monoclinic AcRe₂O₈Br in C2/m, #12 was studied in r²SCAN, where its electron mass parallel to the b-axis equals 1.2 mₑ, its electron effective mass at 4° from the a axis equals 1.3 mₑ and its effective mass of electrons at an angle of 4° to the normal of the ab plane equals 5.2 mₑ.
KCeNiS3 in Cmcm was studied in r²SCAN, where its conduction-band effective mass along a equals 2.7 mₑ and its effective mass of electrons along the crystallographic c axis equals 8.2 mₑ.
Within r2SCAN+rVV10, orthorhombic AcTeBr in Pnma, #62 is found to have an electron mass parallel to the b-axis of 0.38 mₑ, a conduction-band effective mass along a of 0.44 mₑ and an effective mass of electrons along the crystallographic c axis of 0.58 mₑ.
Rb3Tl3CrCl8 in C2/m was studied in r2SCAN+U+rVV10, where its electron mass parallel to the b-axis equals 1.7 mₑ and its effective mass of electrons along the crystallographic c axis equals 5.8 mₑ.